Relaxed structures from a DFT study of interstitial B at the 90° Shockley partial in Ge (Fd-3m)

They can include metastable forms and reference structures, such as a clean host or a free molecule. Learned potentials proposed many of the starting structures, and made any amorphous part.

The defect in the dipole's cell (BGe576, charge -1), relaxed in r2SCAN:
577
Lattice="19.6782 -19.7375 0.0104 21.9969 19.7375 -0.0297 0 0 16.0607" pbc="T T T"
Ge 20.504 -16.862 0.017
Ge 22.783 -16.017 0.013
Ge 15.702 -13.626 0.008
Ge 22.695 -13.559 0.007
Ge 18.025 -12.771 0.01
Ge 24.973 -12.686 0.001
Ge 11 -10.326 0.012
Ge 18.009 -10.299 0.006
Ge 20.334 -9.466 0.002
Ge 20.374 -7.001 0.002
Ge 15.731 -6.175 -0.002
Ge 22.7 -6.167 -0.004
Ge 8.617 -6.15 0.005
Ge 15.837 -3.702 -0.002
Ge 22.812 -3.706 -0.001
Ge 3.842 -2.876 0.02
Ge 18.21 -2.889 -0.003
Ge 25.143 -2.871 -0.009
Ge 38.335 -0.452 0.017
Ge 18.52 -0.434 0.004
Ge 25.41 -0.418 0.009
Ge 1.161 0.413 0.043
Ge 20.853 0.412 -0.011
Ge 35.472 2.672 0.02
Ge 21.14 2.867 -0.002
Ge 28.119 2.851 0.005
Ge 14.352 3.019 0.011
Ge 30.529 3.592 0.037
Ge 37.769 3.636 -0.01
Ge 23.484 3.703 0
Ge 16.654 3.763 -0.003
Ge 30.615 6.088 0.022
Ge 16.717 6.199 -0.004
Ge 23.6 6.164 -0.004
Ge 32.974 6.897 -0.01
Ge 19.022 7.005 -0.008
Ge 25.941 6.98 0.001
Ge 25.978 9.448 -0.005
Ge 19.049 9.452 -0.006
Ge 14.461 10.276 0.01
Ge 21.353 10.279 -0.011
Ge 28.312 10.263 0.002
Ge 14.442 12.715 0.028
Ge 21.324 12.734 -0.012
Ge 28.292 12.74 -0.01
Ge 16.734 13.52 0.022
Ge 23.628 13.564 -0.014
Ge 23.538 16.022 -0.012
Ge 18.928 16.826 -0.005
Ge 36.35 -3.784 0.053
Ge 3.519 -0.412 0.087
Ge 7.954 0.451 0.07
Ge 35.974 0.206 0.197
Ge 13.919 0.64 0.272
Ge 11.601 0.65 1.304
Ge 33.171 -0.319 1.604
Ge 11.036 3.004 1.838
Ge 12.201 -6.095 1.939
Ge 12.239 -3.587 1.871
Ge 8.722 7.09 1.929
Ge 17.039 -16.881 2.017
Ge 19.329 -16.025 2.02
Ge 19.227 -13.569 2.014
Ge 26.13 -13.513 1.993
Ge 14.499 -12.821 2.018
Ge 21.53 -12.736 2.01
Ge 14.498 -10.321 2.007
Ge 21.502 -10.279 2.006
Ge 28.393 -10.219 1.971
Ge 9.837 -9.45 2.021
Ge 16.836 -9.48 2.016
Ge 23.806 -9.438 2.005
Ge 30.709 -9.449 1.986
Ge 16.876 -6.998 2.018
Ge 23.842 -6.986 2.002
Ge 30.714 -7.017 1.988
Ge 9.847 -6.938 2.008
Ge 19.221 -6.18 2.012
Ge 26.155 -6.166 1.989
Ge 32.988 -6.145 2.044
Ge 5.044 -3.685 2.033
Ge 19.33 -3.713 2.017
Ge 26.257 -3.713 1.989
Ge 21.677 -2.88 2.007
Ge 28.585 -2.934 2.004
Ge 7.366 -2.826 2.042
Ge 14.682 -2.825 1.983
Ge 35.261 -2.74 2.019
B 35.153 -0.592 1.992
Ge 28.858 -0.483 1.966
Ge 21.919 -0.421 2.018
Ge 17.487 0.416 2.034
Ge 24.264 0.421 1.996
Ge 39.426 0.402 2.01
Ge 4.267 2.891 2.014
Ge 17.71 2.873 2.008
Ge 24.617 2.87 2.013
Ge 34.19 3.504 2.003
Ge 20.029 3.702 2.007
Ge 26.999 3.678 2.029
Ge 6.511 3.779 1.977
Ge 13.265 3.901 1.991
Ge 34.153 6.029 1.994
Ge 20.139 6.16 2
Ge 27.102 6.151 2.013
Ge 13.295 6.308 1.999
Ge 29.467 6.935 2.036
Ge 15.605 7.035 2.001
Ge 22.458 6.995 2.001
Ge 29.498 9.434 2.011
Ge 15.613 9.463 2.004
Ge 22.499 9.455 1.999
Ge 17.911 10.268 2.006
Ge 24.819 10.285 1.999
Ge 17.885 12.706 2.012
Ge 24.801 12.75 1.998
Ge 20.168 13.551 1.999
Ge 27.121 13.584 1.998
Ge 20.079 16 1.998
Ge 22.355 16.843 1.995
Ge 22.062 19.307 2.01
Ge 33.002 -3.671 2.073
Ge 15.173 -0.39 2.079
Ge 4.686 0.44 2.095
Ge 31.715 2.772 2.079
Ge 7.097 -0.353 2.198
Ge 31.114 0.37 2.623
Ge 11.741 -0.359 3.607
Ge 35.912 0.262 3.751
Ge 11.138 -2.77 3.907
Ge 9.883 3.863 3.858
Ge 9.872 6.289 3.914
Ge 20.508 -16.855 4.032
Ge 22.787 -16.011 4.031
Ge 15.726 -13.607 4.021
Ge 22.688 -13.56 4.02
Ge 18.044 -12.763 4.022
Ge 24.975 -12.724 4.011
Ge 11.007 -10.316 4.023
Ge 18.021 -10.295 4.018
Ge 24.941 -10.28 4.008
Ge 20.343 -9.466 4.015
Ge 27.235 -9.457 3.988
Ge 13.336 -9.444 4.006
Ge 20.381 -7.003 4.013
Ge 27.241 -7.029 3.999
Ge 13.354 -6.937 3.982
Ge 29.552 -6.293 3.999
Ge 22.703 -6.168 4.01
Ge 8.689 -6.06 4.027
Ge 15.716 -6.142 4.024
Ge 29.579 -3.889 4.014
Ge 15.791 -3.659 4.031
Ge 22.813 -3.71 4.005
Ge 36.344 -3.724 4.002
Ge 8.68 -3.537 4.022
Ge 3.815 -2.881 4.031
Ge 18.184 -2.873 4.027
Ge 25.14 -2.883 3.997
Ge 3.493 -0.417 4.044
Ge 25.371 -0.426 3.986
Ge 38.289 -0.436 3.988
Ge 1.167 0.423 4.03
Ge 27.71 0.361 3.956
Ge 35.513 2.739 3.967
Ge 28.162 2.808 4.033
Ge 14.285 2.908 3.976
Ge 21.142 2.869 4.017
Ge 7.619 3.021 4.014
Ge 16.598 3.705 4.009
Ge 23.483 3.709 4.014
Ge 37.81 3.66 3.988
Ge 16.695 6.158 4.004
Ge 23.605 6.174 4.008
Ge 32.997 6.911 4.008
Ge 19.004 6.977 4.007
Ge 25.946 7 4.009
Ge 12.159 7.086 4.002
Ge 19.041 9.427 4.005
Ge 12.158 9.508 4.003
Ge 25.995 9.474 4.005
Ge 14.466 10.28 4
Ge 21.342 10.269 4.006
Ge 28.335 10.308 4.006
Ge 14.452 12.713 4.007
Ge 21.318 12.725 4.005
Ge 28.34 12.8 4.001
Ge 16.726 13.562 3.993
Ge 23.618 13.557 4.004
Ge 23.522 16.013 4.002
Ge 18.935 16.844 4.005
Ge 31.794 -2.958 4.143
Ge 18.476 -0.418 4.092
Ge 14.034 0.443 4.061
Ge 20.834 0.415 4.05
Ge 30.61 3.574 4.129
Ge 30.637 6.083 4.063
Ge 8.056 0.633 4.301
Ge 31.171 -0.65 4.859
Ge 10.363 0.644 5.342
Ge 28.87 -0.64 5.843
Ge 34.989 -0.448 5.889
Ge 10.918 2.989 5.867
Ge 17.02 -16.874 6.043
Ge 19.319 -16.034 6.042
Ge 19.222 -13.575 6.036
Ge 26.119 -13.507 6.036
Ge 14.556 -12.756 6.027
Ge 21.525 -12.746 6.032
Ge 14.529 -10.277 6.012
Ge 21.492 -10.289 6.027
Ge 28.386 -10.251 5.992
Ge 9.839 -9.453 6.032
Ge 16.862 -9.457 6.024
Ge 23.795 -9.459 6.017
Ge 30.687 -9.453 6.022
Ge 16.896 -6.987 6.02
Ge 23.819 -7.012 6.02
Ge 30.69 -7.033 6.027
Ge 9.848 -6.946 6.031
Ge 32.993 -6.264 6.036
Ge 19.238 -6.173 6.021
Ge 26.123 -6.205 6.01
Ge 12.197 -6.101 6.008
Ge 26.18 -3.77 6.018
Ge 5.027 -3.702 6.027
Ge 19.35 -3.711 6.02
Ge 12.227 -3.596 5.983
Ge 28.48 -3.029 6.003
Ge 21.699 -2.877 6.017
Ge 35.198 -2.922 6.009
Ge 7.33 -2.822 6.019
Ge 21.983 -0.423 6.028
Ge 24.319 0.421 6.011
Ge 39.402 0.409 5.999
Ge 4.263 2.9 6.032
Ge 17.691 2.866 6.022
Ge 24.622 2.876 6.015
Ge 34.337 3.637 6.003
Ge 20.019 3.693 6.019
Ge 26.995 3.686 6.011
Ge 6.513 3.795 6.043
Ge 13.227 3.751 5.992
Ge 34.238 6.117 6.004
Ge 13.263 6.199 5.996
Ge 20.134 6.153 6.014
Ge 27.1 6.159 6.012
Ge 15.571 6.996 6.003
Ge 22.454 6.989 6.013
Ge 29.452 6.975 6.029
Ge 8.729 7.053 5.95
Ge 15.595 9.437 6.002
Ge 22.497 9.449 6.011
Ge 29.492 9.46 6.015
Ge 17.895 10.261 5.999
Ge 24.815 10.278 6.011
Ge 17.874 12.709 5.99
Ge 24.794 12.741 6.009
Ge 20.162 13.552 6.008
Ge 27.111 13.573 6.005
Ge 20.083 16.005 6.009
Ge 22.36 16.851 6.013
Ge 22.075 19.319 6.014
Ge 32.977 -3.846 6.071
Ge 14.637 -2.823 6.066
Ge 6.811 -0.383 6.131
Ge 4.508 0.433 6.079
Ge 17.308 0.422 6.101
Ge 32.002 2.802 6.109
Ge 14.886 -0.353 6.204
Ge 32.718 0.406 6.336
Ge 10.231 -0.391 7.62
Ge 10.859 -2.806 7.914
Ge 27.89 0.36 7.913
Ge 9.884 3.846 7.909
Ge 15.729 -13.585 8.047
Ge 22.689 -13.562 8.042
Ge 18.047 -12.751 8.046
Ge 24.969 -12.692 8.036
Ge 11.011 -10.315 8.04
Ge 18.02 -10.282 8.04
Ge 24.948 -10.249 8.029
Ge 13.347 -9.469 8.023
Ge 20.342 -9.457 8.036
Ge 27.25 -9.427 8.002
Ge 13.382 -6.978 7.999
Ge 20.379 -6.993 8.036
Ge 27.278 -6.987 8.016
Ge 15.737 -6.169 8.031
Ge 22.703 -6.164 8.031
Ge 29.587 -6.188 8.033
Ge 8.618 -6.149 8.037
Ge 36.348 -3.799 7.992
Ge 8.537 -3.671 8.029
Ge 15.841 -3.697 8.031
Ge 22.811 -3.702 8.034
Ge 29.64 -3.745 8.032
Ge 18.215 -2.885 8.031
Ge 25.14 -2.872 8.026
Ge 18.527 -0.431 8.038
Ge 25.486 -0.423 7.974
Ge 38.35 -0.444 8.018
Ge 20.865 0.412 8.024
Ge 36.035 0.352 7.952
Ge 28.19 2.826 7.98
Ge 35.517 2.793 8.035
Ge 7.668 2.919 8.025
Ge 21.14 2.868 8.026
Ge 14.349 3.019 8.04
Ge 30.603 3.61 8.02
Ge 23.482 3.703 8.021
Ge 37.819 3.684 8.036
Ge 16.651 3.763 8.023
Ge 30.637 6.104 8.01
Ge 16.715 6.199 8.014
Ge 23.598 6.165 8.021
Ge 9.861 6.269 7.96
Ge 33 6.914 8.01
Ge 12.158 7.047 8.001
Ge 19.019 7.006 8.016
Ge 25.936 6.983 8.018
Ge 12.157 9.47 8.007
Ge 19.048 9.453 8.009
Ge 25.977 9.452 8.018
Ge 14.468 10.238 8.015
Ge 21.351 10.281 8.017
Ge 28.307 10.278 8.02
Ge 14.455 12.662 8.024
Ge 21.323 12.736 8.016
Ge 28.29 12.751 8.016
Ge 16.735 13.504 7.997
Ge 23.626 13.567 8.017
Ge 23.54 16.026 8.019
Ge 18.919 16.827 8.01
Ge 20.495 -16.861 8.058
Ge 22.777 -16.02 8.05
Ge 31.96 -3.002 8.112
Ge 3.843 -2.875 8.053
Ge 3.507 -0.412 8.128
Ge 1.145 0.413 8.093
Ge 7.953 0.45 8.105
Ge 13.918 0.639 8.303
Ge 32.52 -0.641 8.526
Ge 11.602 0.648 9.336
Ge 34.756 -0.665 9.797
Ge 12.24 -3.586 9.903
Ge 11.036 3.001 9.868
Ge 26.121 -13.524 10.028
Ge 21.525 -12.74 10.048
Ge 14.498 -10.322 10.042
Ge 21.501 -10.281 10.041
Ge 28.376 -10.242 10.007
Ge 30.684 -9.48 10.026
Ge 23.806 -9.437 10.039
Ge 30.687 -7.059 10.034
Ge 23.844 -6.984 10.037
Ge 9.85 -6.94 10.04
Ge 19.224 -6.178 10.047
Ge 26.156 -6.157 10.026
Ge 12.203 -6.094 9.972
Ge 26.26 -3.704 10.029
Ge 35.236 -3.053 10.016
Ge 21.685 -2.876 10.042
Ge 28.576 -2.896 10.045
Ge 14.684 -2.823 10.015
Ge 21.969 -0.42 10.035
Ge 28.83 -0.445 10.006
Ge 24.339 0.413 9.995
Ge 4.261 2.885 10.05
Ge 17.71 2.881 10.038
Ge 24.633 2.869 10.016
Ge 34.145 3.491 10.026
Ge 20.031 3.707 10.036
Ge 27.014 3.67 9.998
Ge 6.504 3.77 10.011
Ge 13.265 3.897 10.021
Ge 34.149 6.017 10.021
Ge 27.109 6.147 10.012
Ge 20.136 6.167 10.03
Ge 13.295 6.302 10.03
Ge 15.608 7.021 10.025
Ge 22.458 6.994 10.029
Ge 29.463 6.963 10.02
Ge 8.711 7.073 9.964
Ge 15.62 9.442 10.021
Ge 22.496 9.455 10.028
Ge 29.495 9.451 10.019
Ge 17.912 10.263 10.019
Ge 24.818 10.282 10.027
Ge 17.884 12.699 10.011
Ge 24.797 12.748 10.029
Ge 20.163 13.551 10.023
Ge 27.119 13.581 10.03
Ge 20.073 16.001 10.019
Ge 22.347 16.845 10.022
Ge 17.018 -16.888 10.073
Ge 19.314 -16.033 10.068
Ge 19.22 -13.575 10.055
Ge 14.492 -12.824 10.053
Ge 9.841 -9.454 10.051
Ge 16.836 -9.48 10.05
Ge 16.878 -6.997 10.052
Ge 32.996 -6.334 10.06
Ge 32.992 -3.935 10.102
Ge 5.042 -3.688 10.066
Ge 19.335 -3.709 10.052
Ge 7.364 -2.829 10.074
Ge 15.177 -0.389 10.111
Ge 4.675 0.434 10.133
Ge 17.491 0.421 10.065
Ge 39.34 0.386 10.075
Ge 31.672 2.767 10.069
Ge 22.005 19.304 10.051
Ge 7.09 -0.356 10.232
Ge 31.128 0.35 10.187
Ge 11.743 -0.36 11.638
Ge 11.137 -2.771 11.938
Ge 9.882 3.856 11.889
Ge 9.869 6.278 11.945
Ge 24.978 -12.715 12.044
Ge 24.953 -10.264 12.041
Ge 13.329 -9.453 12.039
Ge 20.334 -9.474 12.049
Ge 27.247 -9.427 12.021
Ge 20.381 -7.008 12.047
Ge 27.277 -6.987 12.032
Ge 13.353 -6.943 12.016
Ge 22.705 -6.164 12.043
Ge 29.583 -6.197 12.035
Ge 29.68 -3.758 12.038
Ge 36.398 -3.823 12.021
Ge 22.822 -3.704 12.042
Ge 25.15 -2.866 12.034
Ge 32.456 -0.483 12.031
Ge 38.128 -0.453 12.04
Ge 25.404 -0.41 12.029
Ge 35.613 0.231 12.012
Ge 27.736 0.418 12.009
Ge 35.388 2.722 12.043
Ge 14.288 2.908 12.007
Ge 21.152 2.871 12.04
Ge 28.127 2.863 12.037
Ge 7.619 3.015 12.044
Ge 37.736 3.608 12.039
Ge 16.6 3.711 12.043
Ge 23.499 3.701 12.03
Ge 30.606 6.138 12.046
Ge 16.694 6.166 12.041
Ge 23.612 6.168 12.032
Ge 32.983 6.889 12.039
Ge 19.003 6.987 12.04
Ge 25.955 6.986 12.026
Ge 12.157 7.071 12.034
Ge 19.033 9.44 12.039
Ge 12.156 9.488 12.034
Ge 25.997 9.464 12.029
Ge 14.479 10.213 12.035
Ge 21.34 10.269 12.036
Ge 28.338 10.296 12.035
Ge 14.476 12.621 12.037
Ge 21.309 12.724 12.035
Ge 28.34 12.791 12.031
Ge 16.744 13.486 12.024
Ge 23.611 13.554 12.034
Ge 23.511 16.011 12.033
Ge 18.942 16.848 12.028
Ge 20.505 -16.86 12.069
Ge 22.784 -16.011 12.065
Ge 15.69 -13.649 12.058
Ge 22.69 -13.557 12.054
Ge 18.016 -12.786 12.059
Ge 11.005 -10.332 12.058
Ge 18.009 -10.313 12.052
Ge 8.688 -6.065 12.058
Ge 15.713 -6.145 12.056
Ge 15.791 -3.66 12.063
Ge 8.678 -3.541 12.052
Ge 3.806 -2.887 12.063
Ge 18.185 -2.871 12.058
Ge 31.957 -2.914 12.065
Ge 3.469 -0.425 12.077
Ge 18.493 -0.415 12.116
Ge 1.134 0.413 12.065
Ge 14.036 0.444 12.09
Ge 20.862 0.414 12.068
Ge 30.524 3.671 12.061
Ge 8.059 0.628 12.33
Ge 10.366 0.642 13.372
Ge 31.123 0.371 13.879
Ge 10.921 2.987 13.897
Ge 14.494 -10.333 14.043
Ge 28.384 -10.257 14.018
Ge 30.68 -9.462 14.045
Ge 23.806 -9.439 14.047
Ge 16.881 -7.011 14.05
Ge 23.844 -6.984 14.049
Ge 30.686 -7.044 14.04
Ge 33.001 -6.341 14.042
Ge 12.194 -6.105 14.038
Ge 26.155 -6.15 14.038
Ge 33.029 -3.947 14.005
Ge 19.344 -3.72 14.05
Ge 26.255 -3.698 14.043
Ge 12.225 -3.599 14.013
Ge 35.281 -3.094 14.049
Ge 21.694 -2.88 14.048
Ge 28.574 -2.895 14.026
Ge 7.326 -2.826 14.048
Ge 28.816 -0.444 14.02
Ge 24.321 0.422 14.049
Ge 39.339 0.377 14.022
Ge 13.23 3.748 14.024
Ge 20.027 3.695 14.046
Ge 26.981 3.696 14.049
Ge 13.265 6.195 14.029
Ge 20.137 6.157 14.045
Ge 27.095 6.163 14.048
Ge 8.727 7.049 13.978
Ge 22.461 6.984 14.042
Ge 22.497 9.446 14.041
Ge 24.819 10.268 14.04
Ge 24.793 12.733 14.037
Ge 20.157 13.549 14.044
Ge 27.111 13.562 14.037
Ge 20.073 16 14.042
Ge 22.349 16.847 14.045
Ge 16.999 -16.9 14.072
Ge 19.302 -16.045 14.071
Ge 19.215 -13.584 14.066
Ge 26.12 -13.509 14.064
Ge 14.483 -12.836 14.06
Ge 21.522 -12.744 14.062
Ge 21.499 -10.283 14.057
Ge 9.834 -9.461 14.064
Ge 16.833 -9.491 14.054
Ge 9.846 -6.952 14.062
Ge 19.226 -6.186 14.051
Ge 5.024 -3.71 14.057
Ge 14.635 -2.823 14.096
Ge 21.985 -0.425 14.061
Ge 4.51 0.43 14.099
Ge 17.314 0.424 14.125
Ge 31.666 2.775 14.063
Ge 4.268 2.897 14.058
Ge 17.697 2.869 14.053
Ge 24.616 2.877 14.051
Ge 34.148 3.456 14.078
Ge 6.516 3.794 14.071
Ge 34.145 5.994 14.055
Ge 15.572 6.996 14.051
Ge 29.453 6.959 14.067
Ge 15.595 9.437 14.062
Ge 29.49 9.446 14.053
Ge 17.895 10.262 14.051
Ge 17.869 12.708 14.057
Ge 22.036 19.312 14.051
Ge 34.864 -0.708 14.224
Ge 6.812 -0.386 14.155
Ge 14.889 -0.352 14.231
Ge 32.65 -0.686 15.379
Ge 10.232 -0.392 15.648
Ge 10.858 -2.806 15.943
Ge 9.887 3.849 15.938
Ge 27.256 -9.418 16.025
Ge 13.377 -6.987 16.027
Ge 27.287 -6.976 16.038
Ge 29.598 -6.177 16.044
Ge 29.665 -3.732 16.033
Ge 31.989 -3.003 15.994
Ge 27.764 0.405 16.037
Ge 9.865 6.273 15.989
Ge 12.162 7.052 16.029
Ge 12.162 9.477 16.031
Ge 24.954 -10.242 16.057
Ge 13.336 -9.482 16.051
Ge 8.536 -3.672 16.057
Ge 7.672 2.921 16.053
